Calculated properties

TiIrP (P31m) by LDA → calculated electronic gap between occupied and empty levels 0.000 eV
cubic barium silicide, point defect Ta_Ba, 12.5% Ta doping by HSE06 → calculated electronic gap between occupied and empty levels 0.000 eV
Sr2CuO2Cl (R-3m), point defect F_O, substituted fraction x = 1/8 by HSE06 → calculated electronic gap between occupied and empty levels 1.404 eV, total spin moment m_s of the cell 1 μB, maximum local spin moment 0.199 μB
RuFeTe4 (P2/m), point defect S_Te (3-fold site), substituted fraction x = 1/16 by PBEsol → calculated electronic gap between occupied and empty levels 0.000 eV
Sr2ZrMnO6 (Fm-3m), point defect N_O, substituted fraction x = 1/24 by PBEsol (remark: not the ground state) → calculated electronic gap between occupied and empty levels 0.000 eV
Cd3Hg2S2Se3 (R3m) by vdW-DF3-opt1 → calculated electronic gap between occupied and empty levels 0.000 eV
ordered In0.5Ga0.5N (R3m), point defect C_N (next to 1 Ga and 3 In), substituted fraction x = 1/14 by LDA (remark: doubtful: the moment doesn't fit the electron count, so bands are partly filled on this k-mesh) → calculated electronic gap between occupied and empty levels 0.000 eV
stannite CZGSe (I-42m), point defect Na_Cu, substituted fraction x = 1/8 by PBEsol → calculated electronic gap between occupied and empty levels 0.000 eV
Cu2ZnSnS4 (I-4), Pt substituting for Cu (site 2 of 2), 1 in 8 by r2SCAN → calculated electronic gap between occupied and empty levels 0.000 eV
Cd2Hg4ZnTe7 (Cm), point defect I_Te (site 4 of 7), substituted fraction x = 1/21 by HSE06 → calculated electronic gap between occupied and empty levels 0.000 eV
magnesium dicarbide (MgC2) (P42/mnm), point defect Se_C, substituted fraction x = 1/32 by evGW0@r2SCAN → calculated electronic gap between occupied and empty levels 1.967 eV
MoVTe4 (P-3m1), point defect Sb_V, substituted fraction x = 1/6 by HSE06 (remark: doubtful: the moment doesn't fit the electron count, so bands are partly filled on this k-mesh) → calculated electronic gap between occupied and empty levels 0.000 eV, total spin moment m_s of the cell 5.5 μB, maximum local spin moment 1.748 μB
ordered W0.5Mo0.5S0.25Te1.75 (P3m1), point defect V_Te^{0} (site 3 of 7), 36-atom supercell by r2SCAN+rVV10 → calculated electronic gap between occupied and empty levels 0.020 eV
MnAl5 (P-62m), point defect V_Al^{0} (next to 10 Al and 2 Mn), 36-atom supercell by BEEF-vdW → calculated electronic gap between occupied and empty levels 0.000 eV
Sc2VAlO6 (R3) by HSEsol → calculated electronic gap between occupied and empty levels 2.833 eV, maximum local spin moment 1.602 μB
ZrSeTe (P21/m) by HSE06+D3(BJ) → calculated electronic gap between occupied and empty levels 0.000 eV
CdZn2S3 (Imm2), point defect V_Zn^{0}, 30-atom supercell by DD-PBE0 → calculated electronic gap between occupied and empty levels 0.000 eV
ordered In0.25Ga0.75As0.75Sb0.25 (Pm) by r2SCAN → calculated electronic gap between occupied and empty levels 0.000 eV
ordered NbAs0.125P0.875 (P1), point defect V_Nb^{0} (site 1 of 5), 32-atom supercell by HSE06 → calculated electronic gap between occupied and empty levels 0.000 eV
Ag2CdSnS2Se2 (C2), point defect P_Se, substituted fraction x = 1/8 by PBEsol → calculated electronic gap between occupied and empty levels 0.000 eV
NbSe2IBr (P-1), point defect Te_I, substituted fraction x = 1/6 by HSE06+D3(BJ) → calculated electronic gap between occupied and empty levels 0.781 eV, total spin moment m_s of the cell 1 μB, maximum local spin moment 0.455 μB
ordered Cd0.8Hg0.2S0.8Se0.2 (P1), point defect Bi_S (site 4 of 4), substituted fraction x = 1/12 by PBEsol → calculated electronic gap between occupied and empty levels 0.000 eV
Ta3Nb5P8 (Amm2), neutral P vacancy (site 3 of 6), 32-atom cell by HSE06 → calculated electronic gap between occupied and empty levels 0.000 eV
ordered Ga0.5Al0.5As0.75Sb0.25 (Cmm2), point defect V_As^{0} (site 2 of 2), 32-atom supercell by LDA → calculated electronic gap between occupied and empty levels 0.000 eV
Sr3NiPbO6 (R-3c), point defect F_O, substituted fraction x = 1/24 by PBEsol → calculated electronic gap between occupied and empty levels 0.000 eV
TiS2 (I41/amd) by HSE06 → calculated electronic gap between occupied and empty levels 0.090 eV
Ba5CrN5 (C2/m), point defect As_N (site 1 of 3), substituted fraction x = 1/20 by r2SCAN50 → calculated electronic gap between occupied and empty levels 1.966 eV
Rb2TaSCl5 (I4mm), point defect N_S, substituted fraction x = 1/4 by HSE06 → calculated electronic gap between occupied and empty levels 1.774 eV, total spin moment m_s of the cell 1 μB, maximum local spin moment 0.681 μB
GeSi10C (P3m1), As substituting for Si (site 2 of 10), 1 in 40 by PBEsol → calculated electronic gap between occupied and empty levels 0.000 eV
ordered HfS1.2Se0.4Te0.4 (Cm), vanadium-for-Hf substitution (next to 4 S, 1 Se and 1 Te), substituted fraction x = 1/10 by r2SCAN+rVV10 (remark: doubtful: the moment doesn't fit the electron count, so bands are partly filled on this k-mesh) → calculated electronic gap between occupied and empty levels 0.000 eV
Ga3Al3AsSb5 (Pm), neutral Sb vacancy (site 5 of 5), 24-atom cell by HSE06 → calculated electronic gap between occupied and empty levels 0.000 eV
BSF (P21/m), point defect Br_S, substituted fraction x = 1/16 by r2SCAN+D3(BJ) → calculated electronic gap between occupied and empty levels 0.000 eV